Simulation summary

r2SCAN meta-GGA predicts that tetragonal LaTa2B2C (space group I4/mmm) has a density of 9.77 g/cm³, an energy above competing phases of 453 meV/atom, a cohesive energy of 6.88 eV/atom and a states at Fermi level of 0.45 per eV per atom.
r²SCAN+rVV10 gives rhombohedral In(OH)3 (space group R3c) a density of 4.34 g/cm³, an energy above competing phases of 43 meV/atom and a cohesive energy of 3.97 eV/atom. In the lab, In(OH)3 (dzhalindite, Im-3) shows a density of 4410 kg/m³.
r2SCAN meta-GGA predicts that monoclinic Ag5Fe3Ga2S10 (space group Pm) has a density of 4.59 g/cm³, an energy above competing phases of 21 meV/atom and a cohesive energy of 3.68 eV/atom.
DFT (PBE) gives hexagonal K2PdTe (space group P6_3/mmc) a density of 4.17 g/cm³, an energy above competing phases of 222 meV/atom, a cohesive energy of 2.52 eV/atom and a states at Fermi level of 0.04 per eV per atom.